According to r²SCAN, Hf on Zr's site next to Nb on Zr's site in monoclinic ZrO2 (P21/c) (charge +1, atom: Nb with 7 O at 1.92 to 2.28 Å, part of the defect) has a Bader charge of Nb (ground state) of 2.83 e.